Calculated properties

| crystal | system | theory | remark | ¹³⁹La isotropic hyperfine coupling constant [MHz] | ¹³⁹La dipolar hyperfine term A_dip (A∥ = A_iso + 2A_dip) [MHz] |
|---|---|---|---|---|---|
| A-lanthanum sesquioxide | F–Ge defect pair (F_O–Ge_La), charge -1, spin 1/2, on the O site with 4 La at a mean 2.39 Å, about C1 symmetry, nucleus: La with 7 O at 2.35 to 2.81 Å, 3.9 Å from the atom with the most spin | DD-PBE0 on HSE06 geometries | this charge is never the stable one; the isotropic part lacks core polarization | 16.1 | 1.94 |